At the r²SCAN+rVV10 level, orthorhombic Ba3In4Bi4 [Immm, no. 71] shows an elastic constant (C11) of 44.8 GPa, an elastic constant (C12) of 32.3 GPa, an elastic constant (C13) of 20.2 GPa, an elastic constant (C22) of 54.8 GPa, an elastic constant (C23) of 24.6 GPa and an elastic constant (C33) of 59.4 GPa.
At the r²SCAN+rVV10 level, KPb2CeSe4 [P2/m] shows a mean electron effective mass of 8.60 m_e.
At the r2SCAN level, orthorhombic CaYGaGe [Amm2, no. 38] shows an interband ε2 (3 eV) of 14 and an interband ε2 (5 eV) of 8.0.
At the r2SCAN level, CaLaPt2P2 [P-3m1] shows a states at Fermi level with spin-orbit coupling of 0.20 per eV per atom and a cohesive energy with spin-orbit coupling of 5.24 eV/atom.
At the r2SCAN level, K3NpO4(O2)2 [P21/c] shows a hole mass (at 10° from the normal to the bc plane) of 19 m_e.
At the r2SCAN level, trigonal Sc2TeO6 [P321, no. 150] shows an electron mass (in the ab plane) of 0.83 m_e and an electron mass (along c) of 1.5 m_e.
At the r2SCAN level, orthorhombic Co5Pt [Cmmm, no. 65] shows an interband ε2 (3 eV) of 15 and an interband ε2 (5 eV) of 5.4.
At the r²SCAN+U shifted to the HSE06 gap level, monoclinic Ca3Mn3(AsO4)4 [P21/c, no. 14] shows a refractive index at 589 nm (at 15° from a) of 1.74, a refractive index at 589 nm (along b) of 1.76 and a refractive index at 589 nm (at 12° from c) of 1.77.
At the r2SCAN level, γ2-AuZn3 shows an absorption of a small sphere in water (400 to 700 nm) of 8.8 μm²/μm³ and an absorption of a small sphere in water (700 to 1350 nm) of 4.2 μm²/μm³.
According to r²SCAN+U, orthorhombic Sr2YFe2AlO7 [Ima2, no. 46] has an electron mass (along a) of 0.57 m_e, an electron mass (along b) of 0.80 m_e and an electron mass (along c) of 0.81 m_e.
According to r2SCAN, cubic YZrRu4 [F-43m, no. 216] has a theoretical band gap of 0.0 eV.
At the r2SCAN level, orthorhombic Sr3Zn4Ga4 [Immm, no. 71] shows a resistivity times mean free path along worst axis of 25.4 ×10⁻¹⁶ Ω m².